RhS4 [P21/c] by r2SCAN+rVV10 -> volume-normalised absorption cross-section of a small spherical particle in water over 400–700 nm 14 μm²/μm³, volume-normalised absorption cross-section of a small spherical particle in water over 700–1350 nm 6.4 μm²/μm³
SnGaZn2Sr [I4mm] by r²SCAN -> volume-normalised absorption cross-section of a small spherical particle in water over 400–700 nm 12 μm²/μm³, volume-normalised absorption cross-section of a small spherical particle in water over 700–1350 nm 6.7 μm²/μm³
Pt5As2 [C2/c] by r²SCAN -> volume-normalised absorption cross-section of a small spherical particle in water over 400–700 nm 14 μm²/μm³, volume-normalised absorption cross-section of a small spherical particle in water over 700–1350 nm 4.4 μm²/μm³
Sr2Pd4In3Bi [P-4m2] by r²SCAN -> volume-normalised absorption cross-section of a small spherical particle in water over 400–700 nm 36 μm²/μm³, volume-normalised absorption cross-section of a small spherical particle in water over 700–1350 nm 3.4 μm²/μm³
InTe2 [Cmcm] by r2SCAN+rVV10 -> volume-normalised absorption cross-section of a small spherical particle in water over 400–700 nm 14 μm²/μm³, volume-normalised absorption cross-section of a small spherical particle in water over 700–1350 nm 4.0 μm²/μm³
ZnAuPtTi [F-43m] by r²SCAN -> volume-normalised absorption cross-section of a small spherical particle in water over 400–700 nm 17 μm²/μm³, volume-normalised absorption cross-section of a small spherical particle in water over 700–1350 nm 6.8 μm²/μm³
Ni2CoFe [I4/mmm] by r²SCAN -> volume-normalised absorption cross-section of a small spherical particle in water over 400–700 nm 11 μm²/μm³, volume-normalised absorption cross-section of a small spherical particle in water over 700–1350 nm 4.4 μm²/μm³
Rh2MgY6 [Immm] by r²SCAN -> volume-normalised absorption cross-section of a small spherical particle in water over 400–700 nm 19 μm²/μm³, volume-normalised absorption cross-section of a small spherical particle in water over 700–1350 nm 5.6 μm²/μm³